Calculated properties

## CH3O adsorbed on the Ru(0001) surface with 1.3 preadsorbed Cp ligands per nm², slab cell with a surface area of 1.59 nm²
rev-vdW-DF2 results
smallest bond length between O of the adsorbate and Ru of the surface: 2.15 Å
C-H bond length of the adsorbed species: 1.10 Å
C-O bond length of the adsorbed species: 1.43 Å